With SevenNet-0 (machine-learned potential), we obtain for VCo2Pt (space group P4/mmm, tetragonal) a lowest optical phonon at the zone centre (negative if imaginary) of -79.16 cm⁻¹.

Calculations on Mn8Sn (space group I4/mmm, tetragonal) with PET-OMat-S (machine-learned potential) yield a lowest optical phonon at the zone centre (negative if imaginary) of 122.7 cm⁻¹.

Calculations on CsNbCl3 (space group P63/mmc, hexagonal) with PET-OMat-S (machine-learned potential) yield a lowest optical phonon at the zone centre (negative if imaginary) of -157.2 cm⁻¹.

Calculations on La2S2Se (space group R-3m, rhombohedral) with r²SCAN+D3(BJ) yield a lowest optical phonon at the zone centre (negative if imaginary) of 53.96 cm⁻¹.

Calculations on C5H5NSe3 (space group P-1, triclinic) with PET-OMat-S+D3(BJ) (machine-learned potential) yield a lowest optical phonon at the zone centre (negative if imaginary) of 32.92 cm⁻¹.

Calculations on Y2TiPd6 (space group P6/mmm) with PBEsol yield a lowest optical phonon at the zone centre (negative if imaginary) of -70.97 cm⁻¹.

With SevenNet-0 (machine-learned potential), we obtain for CaLaFe4Si4 (space group P4/mmm, tetragonal) a lowest optical phonon at the zone centre (negative if imaginary) of 85.81 cm⁻¹.

Calculations on Pd3Co2 (space group Cmmm) with r²SCAN yield a lowest optical phonon at the zone centre (negative if imaginary) of -110.0 cm⁻¹.